First-principles data

cubic Y2O3, calcium–germanium complex (Ca_{Y}–Ge_{Y}), charge +2, spin 1, on the Y site with 6 O at a mean 2.28 Å and the Y site with 6 O at a mean 2.28 Å, about C1 symmetry, nucleus: Y with 6 O at 2.20 to 2.46 Å, 4.7 Å from the atom with the most spin | DFT-HSE06 | net spin within the atom's Voronoi cell -0.013 electrons | s-projected spin magnetization within the atom's PAW sphere -0.002 electrons | net p-electron spin within the atom's projector augmented-wave sphere -0.007 electrons | Nd↑ − Nd↓ in the atom's PAW sphere -0.015 electrons
rutile TiO2, substitutional ruthenium on the titanium site, charge -1, spin 1/2, about D2h symmetry, nucleus: Ti with 6 O at 1.94 to 2.01 Å, 3.57 Å from the atom with the most spin, mean of 4 alike | r2SCAN on HSE06 geometries | net spin within the atom's Voronoi cell 0.009 electrons
α-quartz SiO2 [P3_221], sulfur–oxygen complex (S_{O}–O_{i}), charge +1, spin 1/2, about C1 symmetry, nucleus: Si with 4 O at 1.58 to 1.69 Å, 2.82 Å from the atom with the most spin | r2SCAN on HSE06 geometries | net spin within the atom's Voronoi cell 0.002 electrons
monoclinic HfO2, strontium–tungsten complex (Sr_{Hf}–W_{Hf}), charge +1, spin 1/2, about C1 symmetry, nucleus: Hf with 7 O at 2.01 to 2.49 Å, 2.03 Å from the atom with the most spin | r2SCAN on HSE06 geometries (remark: this charge is never the stable one) | net spin within the atom's Voronoi cell -0.014 electrons
GaN (gallium nitride), manganese–fluorine complex (Mn_{Ga}–F_{i}), charge +2, spin 1/2, about Cs symmetry, nucleus: F with 2 Ga at 1.91 Å and 1 N at 2.04 Å, part of the defect, 3.1 Å from the atom with the most spin | DFT-HSE06 (remark: may be spin-contaminated) | net spin within the atom's Voronoi cell -0.056 electrons | s-projected spin magnetization within the atom's PAW sphere -0.003 electrons | net p-electron spin within the atom's projector augmented-wave sphere -0.049 electrons
beta-Ga2O3, substitutional titanium on the gallium site, charge 0, spin 1/2, on the Ga site with 6 O at a mean 2.00 Å, about Cs symmetry, nucleus: Ga with 6 O at 1.93 to 2.07 Å, 3.07 Å from the atom with the most spin, mean of 2 alike | DD-PBE0 on HSE06 geometries | net spin within the atom's Voronoi cell 0.006 electrons
3C-SiC [F-43m], substitutional chromium on the silicon site, 3C polytype, charge +1, spin 1/2, about D2d symmetry, nucleus: Cr with 4 C at 1.89 to 1.90 Å, part of the defect and with the most spin | PBEsol on HSE06 geometries | net spin within the atom's Voronoi cell 1.079 electrons
GaAs (gallium arsenide), gallium–gallium complex (Ga_{As}–Ga_{As}), charge -1, spin 1/2, about C1 symmetry, nucleus: Ga with 4 Ga at 2.37 to 2.53 Å, part of the defect, 3.59 Å from the atom with the most spin | DFT-HSE06 (remark: sensitive to the k-mesh) | net spin within the atom's Voronoi cell -0.001 electrons
AlN (aluminum nitride), carbon–magnesium complex (C_{N}–Mg_{Al}), charge 0, spin 1, about Cs symmetry, nucleus: N with 4 Al at 1.88 to 1.90 Å, 2.97 Å from the atom with the most spin, mean of 2 alike | r2SCAN on HSE06 geometries (remark: the ground state is unsure) | net spin within the atom's Voronoi cell 0.067 electrons
Si, substitutional sulfur dopant, charge +1, spin 1/2, about Td symmetry, nucleus: Si with 4 Si at 2.35 to 2.36 Å, 4.5 Å from the atom with the most spin, mean of 6 alike | PBEsol on HSE06 geometries | net spin within the atom's Voronoi cell 0.001 electrons
alpha-Al2O3 [R-3c], interstitial Co, charge +1, spin 1, about S6 symmetry, nucleus: Co with 6 O at 2.05 Å and 2 Al at 2.18 Å, part of the defect and with the most spin | r2SCAN on HSE06 geometries | net spin within the atom's Voronoi cell 1.806 electrons
A-type La2O3, substitutional copper on the lanthanum site, charge +2, spin 1, about C1 symmetry, nucleus: Cu with 4 O at 1.84 to 1.88 Å and 2 La at 3.21 to 3.22 Å, part of the defect, 3.66 Å from the atom with the most spin | DFT-HSE06 (remark: a lower, rearranged state exists) | net spin within the atom's Voronoi cell -0.003 electrons | Nd↑ − Nd↓ in the atom's PAW sphere -0.001 electrons